Computed values

compound & system & method & remark & result \\
\hline
transformation of CH₃C(O)OOH plus SnH₃(SiH₃) into CH₃COOH plus SnH₃(OSiH₃) under aqueous conditions & 1 M undissociated species in pure water, implicit solvent only & r2SCAN-D4/SMD//B3LYP-D4 & checked against only a few measurements & reaction free energy at 25 °C -406.8 kJ/mol \\
aqueous reaction H3PO4 + Zn(OH)(OSn(OH)3)(H2O)2 → Sn(OH)3(OP(O)(OH)2) + Zn(OH)2(H2O)2 & 1 M undissociated species in pure water, implicit solvent only & LC-ωPBE-D3(BJ)/SMD//B3LYP-D4 & checked against only a few measurements & reaction free energy at 25 °C -7.8 kJ/mol \\
transformation of HF plus SiH₂(OSiH₃)₂ into SiH₂F(OSiH₃) plus SiH₃(OH) under aqueous conditions & 1 M undissociated species in pure water, implicit solvent only & r2SCAN-D4/SMD//B3LYP-D4 & checked against only a few measurements; the continuum hydrates HF too weakly & reaction free energy at 25 °C -29.2 kJ/mol \\
transformation of H₂O₂ plus SiH(OH)(SiH₃)₂ into H₂O plus SiH(OH)(SiH₃)(OSiH₃) under aqueous conditions & 1 M undissociated species in pure water, implicit solvent only & ωB97M-V/C-PCM//B3LYP-D4 & checked against only a few measurements & reaction free energy at 25 °C -529.4 kJ/mol \\
aqueous reaction H2O2 + [Si(OH)3(OAl(OH)3)]⁻ → [Al(OH)3(OOH)]⁻ + Si(OH)4 & 1 M undissociated species in pure water, implicit solvent only & LC-ωPBE-D3(BJ)/SMD//B3LYP-D4 & checked against only a few measurements & reaction free energy at 25 °C 31.6 kJ/mol \\
the aqueous reaction HOOCCOOH + Sn(OH)3(OGa(OH)2(H2O)) → Ga(OH)2(OC(O)(C(O)(OH)))(H2O) + Sn(OH)4 & undissociated molecules at 1 mol/L in pure water, no explicit solvent & DLPNO-CCSD(T)/CBS//B3LYP-D4 plus ωB97M-V/SMD solvation & checked against only a few measurements & reaction free energy at 25 °C -21.9 kJ/mol \\
the aqueous reaction H2O + Si(OH)3(C(SiH3)3) → Si(OH)4 + SiH3(CH(SiH3)2) & undissociated molecules at 1 mol/L in pure water, no explicit solvent & ωB97M-V/C-PCM//B3LYP-D4 & checked against only a few measurements & reaction free energy at 25 °C -89.4 kJ/mol \\
the aqueous reaction H2O + Si(OH)3(OIn(OH)2(H2O)) → Si(OH)4 + In(OH)3(H2O) & undissociated molecules at 1 mol/L in pure water, no explicit solvent & PBE0-D3(BJ)/SMD//B3LYP-D4 & checked against only a few measurements & reaction free energy at 25 °C 12.9 kJ/mol \\
transformation of SiF₃(OSiH₃) plus H₂O into SiH₃(OH) plus SiF₃(OH) under aqueous conditions & 1 M undissociated species in pure water, implicit solvent only & ωB97M-V/SMD//B3LYP-D4 & checked against only a few measurements & reaction free energy at 25 °C 1.5 kJ/mol; reaction energy (electronic, no ZPE or thermal corrections) 16.2 kJ/mol \\
the aqueous reaction SiH(NH2)3 + H2O → Si(OH)(NH2)3 + H2 & undissociated molecules at 1 mol/L in pure water, no explicit solvent & DLPNO-CCSD(T)/CBS//B3LYP-D4 plus ωB97M-V/SMD solvation & checked against only a few measurements & reaction free energy at 25 °C -87.6 kJ/mol \\
aqueous reaction CH3C(O)OOH + H16GeSi9 (SMILES [SiH2]1[SiH]2[SiH2][SiH]3[SiH2][SiH]1[SiH2][GeH]([SiH2]2)[SiH2]3) → CH3COOH + H16GeOSi9 (SMILES [O]1[SiH2][SiH]2[SiH2][SiH]3[SiH2][SiH]([SiH2]2)[SiH2][GeH]1[SiH2]3) & 1 M undissociated species in pure water, implicit solvent only & PBE0-D3(BJ)/SMD//B3LYP-D4 & checked against only a few measurements & reaction free energy at 25 °C -374.7 kJ/mol \\
the aqueous reaction H2O2 + GeH(OH)(GeH3)2 → H2O + GeH(OH)(GeH3)(OGeH3) & undissociated molecules at 1 mol/L in pure water, no explicit solvent & DLPNO-CCSD(T)/CBS//B3LYP-D4 plus ωB97M-V/SMD solvation & checked against only a few measurements & reaction free energy at 25 °C -373.7 kJ/mol \\
aqueous reaction HF + H16Si10 (SMILES [SiH2]1[SiH]2[SiH2][SiH]3[SiH2][SiH]1[SiH2][SiH]([SiH2]2)[SiH2]3) → H17FSi10 (SMILES F[SiH]1[SiH2][SiH]2[SiH2][SiH]([SiH3])[SiH2][SiH]([SiH2]1)[SiH2]2) & 1 M undissociated species in pure water, implicit solvent only & PBE0-D3(BJ)/SMD//B3LYP-D4 & checked against only a few measurements; the continuum hydrates HF too weakly & reaction free energy at 25 °C -34.9 kJ/mol \\
transformation of HF plus SiH(OSiH₃)₃ into SiF(OSiH₃)₃ plus H₂ under aqueous conditions & 1 M undissociated species in pure water, implicit solvent only & ωB97M-V/C-PCM//B3LYP-D4 & checked against only a few measurements & reaction free energy at 25 °C -123.5 kJ/mol \\
reaction of Si(OH)₃(OAl(OH)₂(H₂O)) with HBr in water to yield Si(OH)₄ and AlBr(OH)₂(H₂O) & 1 M undissociated species in pure water, implicit solvent only & r2SCAN-D4/SMD//B3LYP-D4 & checked against only a few measurements & reaction free energy at 25 °C -18.3 kJ/mol \\
transformation of HF plus Si(OH)₂(NH₂)(OSiH₃) into SiF(OH)₂(NH₂) plus SiH₃(OH) under aqueous conditions & 1 M undissociated species in pure water, implicit solvent only & r2SCAN-D4/SMD//B3LYP-D4 & checked against only a few measurements; the continuum hydrates HF too weakly & reaction free energy at 25 °C -35.5 kJ/mol \\
transformation of HBr plus InCl₂(SbH₂)(H₂O) into InBrCl₂(H₂O) plus SbH₃ under aqueous conditions & 1 M undissociated species in pure water, implicit solvent only & LC-ωPBE-D3(BJ)/SMD//B3LYP-D4 & checked against only a few measurements & reaction free energy at 25 °C -33.9 kJ/mol \\
transformation of HOCl plus Ge(OH)₂(GeH₃)₂ into HCl plus Ge(OH)₂(GeH₃)(OGeH₃) under aqueous conditions & 1 M undissociated species in pure water, implicit solvent only & LC-ωPBE-D3(BJ)/SMD//B3LYP-D4 & checked against only a few measurements & reaction free energy at 25 °C -296.2 kJ/mol \\
the aqueous reaction SiF3(CH3) + H3PO4 → CH4 + SiF3(OP(O)(OH)2) & undissociated molecules at 1 mol/L in pure water, no explicit solvent & PBE0-D3(BJ)/SMD//B3LYP-D4 & checked against only a few measurements & reaction free energy at 25 °C -52.2 kJ/mol \\
reaction of Ta(O)(OH)₂(OTa(O)(OH)₂) with H₂O₂ in water to yield Ta(O)(OH)₃ and Ta(O)(OH)₂(OOH) & 1 M undissociated species in pure water, implicit solvent only & LC-ωPBE-D3(BJ)/SMD//B3LYP-D4 & checked against only a few measurements & reaction free energy at 25 °C 27.6 kJ/mol \\
transformation of SiF₃(GeH₃) plus H₂O into SiF₃(OH) plus GeH₄ under aqueous conditions & 1 M undissociated species in pure water, implicit solvent only & ωB97M-V/C-PCM//B3LYP-D4 & checked against only a few measurements & reaction free energy at 25 °C -110.0 kJ/mol \\
the aqueous reaction CH3C(O)OOH + Si(OH)(SiH3)3 → CH3COOH + Si(OH)(SiH3)2(OSiH3) & undissociated molecules at 1 mol/L in pure water, no explicit solvent & ωB97M-V/SMD//B3LYP-D4 & checked against only a few measurements & reaction free energy at 25 °C -520.6 kJ/mol; reaction energy (electronic, no ZPE or thermal corrections) -527.3 kJ/mol \\
transformation of HCl plus Si(OH)₄ into H₂O plus SiCl(OH)₃ under aqueous conditions & 1 M undissociated species in pure water, implicit solvent only & LC-ωPBE-D3(BJ)/SMD//B3LYP-D4 & checked against only a few measurements & reaction free energy at 25 °C 8.0 kJ/mol \\
the aqueous reaction H2O2 + SiH2(GeH3)2 → SiH2(OOH)(GeH3) + GeH4 & undissociated molecules at 1 mol/L in pure water, no explicit solvent & LC-ωPBE-D3(BJ)/SMD//B3LYP-D4 & checked against only a few measurements & reaction free energy at 25 °C -31.4 kJ/mol \\